{"formula": "rhombohedral Y₄SeS₂", "sg": "R3̄m, rhombohedral", "case": "(101̄1)-oriented surface, 16.6 Å thin film", "xc": "r2SCAN meta-GGA", "density of states within about 0.2 eV of the Fermi energy [states/eV per atom]": 0.581}
{"formula": "tetragonal MgHfSb (magnesium hafnium antimonide)", "sg": "P4/nmm, tetragonal", "case": "(0 0 1)-oriented surface, 7.3 Å thin film", "xc": "HSE12", "WF [eV]": 3.95}
{"formula": "WMo2Pt", "sg": "Amm2", "xc": "r2SCAN meta-GGA", "lattice parameter a [angstrom]": 3.971, "length of lattice vector b [angstrom]": 7.883, "lattice parameter c [angstrom]": 7.925}
{"formula": "CaMg8Rh4", "sg": "C2/m", "case": "neutral Rh vacancy, 26-atom cell, from the pure elements", "xc": "HSE06 hybrid DFT", "remark": "doubtful: it includes the strain energy of another functional's geometry", "E_f [eV]": 2.22}
{"formula": "Mg4FeRh5", "sg": "P4/mmm", "case": "(101) surface, 9.0 Å film", "xc": "r2SCAN meta-GGA", "surface energy γ [J m-2]": 2.03}
{"formula": "famatinite-type Cu₃AsSe₄", "xc": "GGA-PBEsol", "density of states within about 0.4 eV of the Fermi energy [states/eV per atom]": 0.395}
{"formula": "cubic cadmium monoxide", "sg": "Fm3̄m, cubic", "case": "substitutional Na on the Cd site, Na doping level: 3.7%", "xc": "HSE06 hybrid DFT", "density of states within about 0.4 eV of the Fermi energy [states/eV per atom]": 0.374}
{"formula": "rhombohedral LiBa₅Nb₄O₁₅ (lithium barium niobium oxide)", "sg": "R3̄m, rhombohedral", "case": "neutral vacancy on the O sublattice (site 2 of 3), 25-atom supercell, elemental reference states", "xc": "GGA-PBEsol", "E_f [eV]": 5.48}
{"formula": "Ga8Te3Se5", "case": "sheet", "xc": "r2SCAN meta-GGA", "lattice parameter a [angstrom]": 3.900, "length of lattice vector b [angstrom]": 13.46, "thickness between the outermost atoms [angstrom]": 4.953}
{"formula": "tetragonal CsCo₂S₂ (cesium cobalt sulfide)", "sg": "I4/mmm, tetragonal", "xc": "PBEsol+DMFT", "largest long-lived d-shell local moment in the paramagnetic state [Bohr magnetons]": 1.368, "max. d-shell μ_inst [Bohr magnetons]": 1.851, "mass enhancement m*/m": 3.100}
{"formula": "orthorhombic CuBSe₂", "sg": "Pna2₁, orthorhombic", "xc": "r2SCAN meta-GGA", "electron effective mass [m_0]": 0.53}
{"formula": "orthorhombic Al-Sn compound AlSn₄", "sg": "Ccce, orthorhombic", "xc": "GGA-PBEsol", "formation enthalpy [eV atom⁻¹]": 0.05}
{"formula": "La2Au3Zn4Ga", "sg": "P-4m2", "case": "neutral Au vacancy (4-fold site), 30-atom cell, from the pure elements", "xc": "r2SCAN-L", "remark": "doubtful: it includes the strain energy of another functional's geometry", "E_f [eV]": 1.01}
{"formula": "ZnAl3", "sg": "C2/m", "xc": "GGA-PBEsol", "density of states within about 0.2 eV of the Fermi energy [states/eV per atom]": 0.366, "mean Fermi velocity ⟨v_F⟩ [10⁵ m/s]": 11.04, "VRH shear modulus G [GPa]": 31.38, "Young's modulus E in the Hill approximation [GPa]": 83.68, "ν_H": 0.333, "longitudinal wave velocity of the polycrystalline aggregate [km s⁻¹]": 5.701}
{"formula": "monoclinic AlVO₃ (aluminum vanadium oxide)", "sg": "C2/m, monoclinic", "xc": "AM05", "magnetic moment per atom [μB/atom]": 0.40}
{"formula": "rhombohedral PdPt₂Sb₂ (palladium platinum antimonide)", "sg": "R3̄m, rhombohedral", "xc": "r2SCAN meta-GGA", "lattice parameter a [angstrom]": 4.028, "lattice parameter c [angstrom]": 21.28, "density [g/cc]": 12.33, "mean distance to the closest neighbouring atom [angstrom]": 2.654, "shortest interatomic distance [angstrom]": 2.620}
{"formula": "Sc4Rh8Zn2InGe", "sg": "C2/m", "xc": "PET-OMat-S (machine-learned potential)", "shear sound speed (polycrystalline) [km s⁻¹]": 2.804, "elastic Debye temperature θ_D [K]": 373.5}
{"formula": "orthorhombic SrRu₂Ge₂ (strontium ruthenium germanide)", "sg": "Fddd, orthorhombic", "case": "(0 1 0)-oriented surface, 7.8 Å thin film", "xc": "rMS-RPBEl", "density of states within about 0.2 eV of the Fermi energy [states/eV per atom]": 0.688}
{"formula": "zircon-type hafnium(IV) silicate", "case": "substitutional Rh on the Hf site, on 1 of 8 sublattice sites", "xc": "GGA-PBEsol", "calculated largest spacing between adjacent energy levels near the Fermi level [eV]": 2.243, "calculated E_LUMO − E_HOMO [eV]": 0.260, "measured": "undoped HfSiO4 (amorphous): band gap 6.0 eV"}
{"formula": "rhombohedral diiron trioxide", "sg": "R3̄c, rhombohedral", "xc": "GGA-PBEsol", "lattice parameter a [angstrom]": 4.711, "lattice parameter c [angstrom]": 13.21}
{"formula": "tetragonal MgCoGe (magnesium cobalt germanide)", "sg": "P4/nmm, tetragonal", "case": "(1 0 0)-oriented surface, 5.8 Å thin film", "xc": "PBEsol+DMFT", "calculated bandgap energy [eV]": 0.00}
{"formula": "Sr2SbBr", "sg": "I41/amd", "case": "(101) surface, 11.6 Å film", "xc": "WC", "ionisation energy [eV]": 3.09}
{"formula": "tetragonal ordered Hf₀.₅Ti₀.₅CuGe₂", "sg": "P4mm, tetragonal", "case": "neutral vacancy on the Hf sublattice, 32-atom supercell, elemental reference states", "xc": "DFT-LDA", "remark": "doubtful: it includes the strain energy of another functional's geometry", "E_f [eV]": 3.73}
{"formula": "cubic Cu₆BiO₈ (copper bismuth oxide)", "sg": "Fm3̄m, cubic", "case": "neutral interstitial Cu, 30-atom supercell, elemental reference states", "xc": "r2SCAN meta-GGA", "E_f [eV]": 1.96}
{"formula": "monoclinic ordered Mg₀.₅Zn₀.₅SiO₃", "sg": "C2/c, monoclinic", "case": "(0 0 1)-oriented surface, 9.9 Å thin film", "xc": "HSE12", "remark": "doubtful: it includes the strain energy of another functional's geometry", "surface energy γ [J m-2]": 1.29}
{"formula": "W7Ni6", "sg": "R-3m", "case": "(10-11) surface, 12.2 Å film", "xc": "r2SCAN meta-GGA", "surface energy γ [J m-2]": 3.20}
{"formula": "cubic Mn₂CoGe (manganese cobalt germanide)", "sg": "F4̄3m, cubic", "case": "substitutional Si on the Ge site, on 1 of 8 sublattice sites", "xc": "r2SCAN meta-GGA", "remark": "doubtful: a reported test of magnetic order or of stability may not show what is said of it", "total magnetic moment per cell [Bohr magnetons]": 70.99, "highest spin moment of any atom [Bohr magnetons]": 3.773}
{"formula": "Ta8NbV5", "sg": "Pm", "xc": "GGA-PBEsol", "density of states within about 0.4 eV of the Fermi energy [states/eV per atom]": 1.449, "mixing energy relative to Ta₄Nb₃ and Ta₄V₃ in the R3̄m structure [meV per atom]": 5.693}
{"formula": "tetragonal Na₂TlPO₄", "sg": "I4̄2m, tetragonal", "case": "(1 0 0)-oriented surface, 11.2 Å thin film", "xc": "HSE06 hybrid DFT", "surface energy γ [J m-2]": 0.45}
{"formula": "orthorhombic LaPdZn₂Si (lanthanum palladium zinc silicide)", "sg": "Imm2, orthorhombic", "case": "(1 0 0)-oriented surface, 8.5 Å thin film", "xc": "HSE06 hybrid DFT", "calculated bandgap energy [eV]": 0.00}
{"formula": "monoclinic calcium pyrotantalate", "sg": "C2/m, monoclinic", "case": "(1 1 0)-oriented surface, 16.3 Å thin film", "xc": "GGA-PBEsol", "surface energy γ [J m-2]": 0.81}
{"formula": "tetragonal Ba₂CuN₂ (barium copper nitride)", "sg": "I4/mmm, tetragonal", "case": "(1 0 0)-oriented surface, 4.0 Å thin film", "xc": "r2SCAN+SOC", "surface energy γ [J m-2]": 0.62}